otherwise H-covered Si(001)-(2×1) with SB steps (rebonded), reaction CH3* + H* → CH4(g) (recombinative desorption) at two neighbouring rebonded atoms at a step's foot (Ge-CH3 and Ge-H), A = 4.73 nm² per surface cell by transition-state theory on HSE06-D3(BJ)//r2SCAN+rVV10 with a ωB97M-V cluster correction (remark: r2SCAN+rVV10 missed its lab check on barriers; a state with two lone dangling bonds may have a lower, spin-polarized form) => log10 k (k in s⁻¹) at 400 °C -7.5, log10 k (k in s⁻¹) at 600 °C -2.7, log10 k (k in s⁻¹) at 800 °C 0.2, log10 k (k in s⁻¹) at 1000 °C 2.3
otherwise uncovered silicon (001) surface with 2×1 periodicity, reaction CH3* → CH2* + H* (decomposition of an adsorbed fragment; the group's H moves to a surface Si atom that is two bonds from its site, and its C atom bonds to a surface Si atom that is bonded to its site) at the two atoms of one dimer (Si-CH3 and Si-H), A = 2.36 nm² per surface cell by transition-state theory on RPBE//r2SCAN+rVV10 (remark: r2SCAN+rVV10 missed its lab check on barriers; a bare dimer is flat rather than buckled in some state; a state with two lone dangling bonds may have a lower, spin-polarized form) => log10 k (k in s⁻¹) at 400 °C -2.2, log10 k (k in s⁻¹) at 600 °C 1.3, log10 k (k in s⁻¹) at 800 °C 3.5, log10 k (k in s⁻¹) at 1000 °C 5.0
amorphous SiO₂ with a surface OH concentration of 4.1 × 10¹⁴ cm⁻², etch step (*O)3Si(OH) + H2O(g) + H2O(g) → (*O)2Si(OH)2 + *OH + H2O(g) (H2O breaking the Si-O back bond, with a second H2O as the proton's relay), at the Si atom initially coordinated to four O atoms at 1.60, 1.63, 1.64 and 1.64 Å, breaking the 1.64 Å bond, 1.45 nm² supercell by transition-state theory on rev-vdW-DF2//r2SCAN+rVV10 (remark: r2SCAN+rVV10 missed its lab check on barriers; a higher saddle may lie on the way; one patch of a glass that a learned potential made; one site of one small amorphous model; the surface is metastable, as it has a lower form) => log10 of the elementary-step rate constant in s⁻¹ from the adsorbed state at T = 25 °C -11.2, log10 of the elementary-step rate constant in s⁻¹ from the adsorbed state at T = 250 °C -1.6, log10 of the elementary-step rate constant in s⁻¹ from the adsorbed state at T = 600 °C 3.4